Computed values

We ran TASK on oxygen-vacancy–nitrogen complex near the interface of an amorphous SiO2 film on amorphous InGaZnO4 (distance from interface 1 into the amorphous InGaZnO4: 1.3 Å) (remark: one site in one model; the same calculation in HSE06 missed its lab check) and found that its transition level above valence band of amorphous InGaZnO4 (0/-1) is 1.32 eV.